r²SCAN predicts that HfZrBiP (No. 187) has a per-atom electron population of the occupied Hf(5d) states of 3.2, a normalized first moment of the occupied Hf 5d projected density of states about E$_{F}$ of -2.85 eV, a per-atom electron population of the occupied Zr(4d) states of 3.2, a normalized first moment of the occupied Zr 4d projected density of states about E$_{F}$ of -2.55 eV, a per-atom electron population of the occupied Bi(6s) states of 1.6 and a normalized first moment of the occupied Bi 6s projected density of states about E$_{F}$ of -11.19 eV.
r²SCAN+rVV10 gives C$_{14}$H$_{18}$Cl$_{2}$N$_{2}$Pd (No. 2) a per-atom electron population of the occupied C(2p) states of 2.9, a normalized first moment of the occupied C 2p projected density of states about the VBM of -4.99 eV, a per-atom electron population of the occupied Cl(3p) states of 5.6 and a normalized first moment of the occupied Cl 3p projected density of states about the VBM of -1.69 eV.